According to DFT-HSE06, silicon at the germanium position in monoclinic Cu2CdGeSe2Te2 (space group C2) (substitution level 1/4) (remark: doubtful: it includes the strain energy of another functional's geometry) has a substitution energy of -0.25 eV.